DFT results

Calculations on Rb2Li2SeTe in P4mm with MS-PBEl yield an average volume per atom of 30.8 Å^3/atom.
Calculations on intermetallic Hf2ZrCu in P4/mmm with rSCAN yield an average volume per atom of 19.5 Å^3/atom.
With CHGNet 0.3.0 (machine-learned potential), we obtain for GeCu2O4 in Fddd (biaxial ε∥ = -1%, (110) plane) an average volume per atom of 11.1 Å^3/atom.
Calculations on potassium rubidium gold phosphide (K3RbAu2P2) in Pm with PBEsol yield an average volume per atom of 28.1 Å^3/atom.
With rMS-RPBEl, we obtain for hafnium germanide (HfGe) in Fm-3m an average volume per atom of 19.6 Å^3/atom.
With WC, we obtain for barium calcium gold arsenide (BaCaAuAs) in F-43m an average volume per atom of 27.0 Å^3/atom.
With MS1, we obtain for beryllium cadmium telluride (BeCd3Te4) in I-42m an average volume per atom of 31.4 Å^3/atom.
Calculations on Ga2Al3As5 in Cm (at 2 GPa) with LDA yield an average volume per atom of 21.7 Å^3/atom.